{"formula": "Cs3NaPt2(CN)8·3H2O(010) surface", "sg": "C2/c", "case": "outermost layer Cs (out of CsH2), subsurface Pt2C8N6, 2 N, 2 H (out of CsH2) and 4 H, from the bulk band edges", "xc": "r2SCAN+rVV10", "valence band maximum below the vacuum level [eV]": 5.93}
{"formula": "K2NiF4-type Ca2SiO4", "sg": "I4/mmm", "case": "Ca vacancy, in the growth that favours it most", "xc": "r2SCAN with HSE06 band edges", "formation energy (E_F = E_g/2) [eV]": -0.21}
{"formula": "ZnCoPdO4(011) surface", "sg": "Imma", "case": "outermost layer half a plane of Pd, subsurface Zn", "xc": "r²SCAN", "γ_surf [J m⁻²]": 1.08}
{"formula": "InGaO3", "sg": "R-3", "case": "Sn_In", "xc": "HSE06", "ε(+/0) − E_v [eV]": 3.40, "E_c − ε(+/0) [eV]": 0.02}
{"formula": "YWN3", "sg": "C2/c", "case": "Y on W's site", "xc": "DD-RSH-CAM", "remark": "further charges may be stable", "ε(3+/2+) − E_v [eV]": 0.83, "E_c − ε(3+/2+) [eV]": 2.92, "ε(2+/+) − E_v [eV]": 2.08, "E_c − ε(2+/+) [eV]": 1.67, "ε(+/3−) − E_v [eV]": 2.25, "E_c − ε(+/3−) [eV]": 1.50}
{"formula": "Bi3ScO6", "sg": "R-3", "case": "Cl_O, site (0.05, 0.2, 0.39), multiplicity 18, Wyckoff letter f", "xc": "r2SCAN with HSE06 band edges", "ε(+/−) − E_v [eV]": 2.56, "E_c − ε(+/−) [eV]": 0.90}
{"formula": "hexagonal lanthana", "case": "Mn_i diffusion, 2+ charge state, unpaired electrons: 5", "xc": "r²SCAN", "remark": "The lowest form's or the saddle's largest moves, in the smaller cell and then in HSE06, add up to over 0.8 Å, so HSE06's value is less sure", "migration barrier within the (0 0 1) plane [eV]": 0.60, "upper limit of the migration energy for three-dimensional diffusion [eV]": 2.09}
{"formula": "lead diselenide", "sg": "Pa-3", "case": "H_i, growth conditions giving the lowest defect formation energy", "xc": "r2SCAN+rVV10 with HSE06 band edges", "formation energy E_f of the defect with charge 0 for a Fermi level at the top of the valence band [eV]": 0.65, "formation energy E_f of the defect with charge -1 for a Fermi level at the top of the valence band [eV]": 0.65}
{"formula": "ScWN3", "sg": "P21/m", "case": "N_i", "xc": "r2SCAN with HSE06 band edges", "remark": "further charges may be stable", "zero-phonon line for electron capture in charge state +3 [eV]": 1.47, "relaxation energy for electron capture in charge state +3 [eV]": 0.77, "average phonon energy ⟨ħω⟩ for electron trapping at a defect of charge +3 [meV]": 76, "lower-bound Huang-Rhys factor for capture of an electron by the defect with charge +3": 10.1, "classical energy barrier to non-radiative electron capture by the defect in charge state +3 [eV]": 0.16, "emission peak energy for radiative electron capture in charge state +3 [eV]": 0.70}
{"formula": "C14H16Ag2F6N6O8S2(001) surface", "sg": "C2/m", "case": "outermost layer O, subsurface 2 H, from the bulk band edges", "xc": "r2SCAN+rVV10", "electron affinity (EA) [eV]": 4.12}
{"formula": "chalcopyrite cadmium germanium arsenide", "case": "neutral V_Ge, Ge-rich", "xc": "r2SCAN+rVV10", "remark": "ends as As on Ge's site beside a vacancy of As", "total magnetic moment change ΔM [μB]": 0.0}
{"formula": "CaNb2O6", "sg": "Pbcn", "case": "(100) surface, ending in O over Nb, from the bulk band edges", "xc": "r²SCAN", "electron affinity (EA) [eV]": 3.99}
{"formula": "Ag2CdSiSe2S2(001) surface", "sg": "C2", "case": "outermost layer half a plane of Cd, subsurface Se, from the bulk band edges", "xc": "r²SCAN", "valence band maximum below the vacuum level [eV]": 5.56}
{"formula": "calcium tartrate", "sg": "C2/c", "case": "Cl_O, site (0.1, 0.46, 0.8), multiplicity 8, Wyckoff letter f", "xc": "r2SCAN+rVV10 with HSE06 band edges", "emission linewidth at room temperature for hole capture by the 0 charge state [eV]": 1.02}
{"formula": "CoAl4B2O10(001) surface", "sg": "P21/c", "case": "outermost layer O, subsurface O and Al, from the bulk band edges", "xc": "r2SCAN+U", "electron affinity (EA) [eV]": 4.20}
{"formula": "Ti3Ni4Zn(10-11) surface", "sg": "R-3m", "case": "outermost layer Zn, subsurface Ni and, on the other side, outermost layer Ni, subsurface Ti, Ni, Ti, Ni and Ti", "xc": "r²SCAN", "mean specific surface energy [J m⁻²]": 2.21, "azimuthally averaged mean surface stress (tensile > 0) [N/m]": 2.0}
{"formula": "Bi2W2O9", "sg": "Pbcn", "case": "interstitial W", "xc": "r2SCAN with HSE06 band edges", "remark": "further charges may be stable", "number of unpaired electrons per defect of charge +6": 0.00, "number of unpaired electrons per defect of charge +5": 1, "number of unpaired electrons per defect of charge +4": 0.00, "number of unpaired electrons per defect of charge +3": 1, "number of unpaired electrons per defect of charge +2": 2, "number of unpaired electrons per defect of charge +1": 1}
{"formula": "corundum (aluminum oxide)", "case": "La_Al-V_Al pair", "xc": "HSE06", "remark": "La_Al–v_Al(-3) may not be converged; La_Al–v_Al can rearrange into a lower defect; shallow levels aren't counted", "most negative stable charge state [e]": -3}
{"formula": "Ba2Nb5O9", "sg": "P4/mmm", "case": "Al at infinite dilution", "xc": "r²SCAN", "remark": "it replaces Nb", "solution energy referenced to the solute chemical potential at saturation [eV]": 1.15, "solute relaxation volume [Å³ per solute atom]": -6.4}
{"formula": "calcium thiogallate(001) surface", "sg": "Fddd", "case": "outermost layer half a plane of Ca, subsurface S, from the bulk band edges", "xc": "HSE06", "valence band maximum below the vacuum level [eV]": 5.46}
{"formula": "Be2Ge2As3P", "sg": "C2", "case": "V_P", "xc": "HSE06", "ε(+/0) − E_v [eV]": 0.33, "E_c − ε(+/0) [eV]": 0.99, "ε(0/−) − E_v [eV]": 0.70, "E_c − ε(0/−) [eV]": 0.62}
{"formula": "CaMg2(SO4)3(11-20) surface", "sg": "P63/m", "case": "outermost layer 2 O, subsurface 2 O, S and 2 S, from the bulk band edges", "xc": "HSE06", "electron affinity (EA) [eV]": 2.61}
{"formula": "C3H12Li2N6O7S(001) surface", "sg": "C2/c", "case": "outermost layer half a plane of H, subsurface half a plane of H, HON, H, N, Li, H2O, C3O3N2S, H2O, Li, N, H, HON and 2 H", "xc": "r2SCAN+rVV10", "out-of-plane displacement of outer hydrogen atoms (positive away from the slab centre) [Å]": 0.15}
{"formula": "cubic dysprosia(110) surface", "case": "outermost layer DyO2, subsurface O and, on the other side, outermost layer Dy, subsurface Dy2O6, Dy, DyO2, O, 2 Dy, O, DyO2 and Dy3O6", "xc": "r²SCAN", "mean specific surface energy [J m⁻²]": 1.38, "energy of occupied surface states above the valence band maximum [eV]": 0.42, "energy of the lowest unoccupied surface state below the CBM [eV]": 0.68, "azimuthally averaged mean surface stress (tensile > 0) [N/m]": 0.3}